Calculated properties

cubic ScNi₄Sn (space group F4̄3m) by DFT-r2SCAN => calculated Eg 0.00 eV
BiGe7O15F (space group P1), (010) surface by DFT-r2SCAN (remark: may be polar) => surface energy σ 0.82 J/m^2
orthorhombic BaVO₃Br (space group Pnma) by r²SCAN0 => calculated minimum direct energy gap 4.70 eV, ρ 3.70 g/cm³, energy above the lowest-energy combination of other phases 78 meV per atom
Rb2CaHfO4 (space group Pbcm), (001) surface by r²SCAN+rVV10 => ionization potential (semilocal DFT) 1.46 eV, electron affinity χ from a semilocal functional -3.01 eV
TlAl7Cr8Sb8O48 (space group Cmm2) by DFT-r2SCAN => formation energy -2.13 eV/atom
orthorhombic aluminum tetraoxycarbide (space group Cmc2₁) by DFT-r2SCAN => magnetization M 0.00 μ_B/atom
tetragonal DyUO₄ (space group I4₁/amd) by DFT-r2SCAN => elastic shear modulus 71 GPa, E 192 GPa
triclinic Ba₄Fe₃Ti(SO₄)₈ (space group P1̄) by r²SCAN+U (remark: the magnetic order is undecided) => maximum local magnetic moment 3.50 μ_B, magnetization 0.18 T, E(lowest non-FM order) − E(FM) -1 meV per magnetic atom